DFT results

[G₀W₀@r2SCAN + r2SCAN relaxation energies] YAG (Al₅O₁₂Y₃) (space group Ia3̄d, cubic), As substituting for Al, 16a site, CN = 6 (O), d_avg = 1.92 Å (remark: the host's gap may be too narrow; not converged with the cell's size; not checked against measurements): transition level ε(2+/0) measured from the VBM = 4.09 eV